Q: What does r2SCAN+rVV10 give for CsTaN2 (I-42d) (face: (1 0 0))?
A: The E_surf of the energetically most favourable (100) termination is 1.18 J/m².